Computed values

We ran r2SCAN+U+V on MnF<sub>3</sub> (manganese(III) fluoride) in C2/c (element: Mn) and found that its mean r2SCAN linear-response U is 6.23 eV and its average intersite interaction V with the ligands from r2SCAN linear-response theory is 1.54 eV. When VF<sub>4</sub> (vanadium tetrafluoride) in I4/mmm (element: V) is calculated with r2SCAN+U+V, the mean r2SCAN linear-response U is 5.51 eV and the average intersite interaction V with the ligands from r2SCAN linear-response theory is 1.23 eV. When AgMn<sub>2</sub>AlTe<sub>4</sub> in C2 (element: Mn) is calculated with r2SCAN+U+V, the mean r2SCAN linear-response U is 4.56 eV and the average intersite interaction V with the ligands from r2SCAN linear-response theory is -0.07 eV.